Q: What does DFT-LDA give for Sc2Sb2Se3S3 (No. 6)?
A: The calculated E_g is 0.58 eV.

Task: estimate the GGA-PBEsol result for a (101) thin film of Lu2BiO2 (about 7 Å thick, orientation given in the ordered crystal's axes, with yttrium in place of the outermost lutetium).
Answer: calculated E_g 0.00 eV

Task: estimate the HSE result for the (11-20) face of Eu2O2S (No. 164) (3.8 Å slab) (remark: doubtful).
Answer: calculated E_g 1.90 eV

Task: estimate the TM result for SrIrPdGa2 (No. 129).
Answer: calculated E_g 0.00 eV